Simulation summary

Crystal	Space group	Functional	Maximum-to-median ratio of the three principal plasma frequencies
CuTh$_2$Te$_6$	Pm	r2SCAN+rVV10	21.0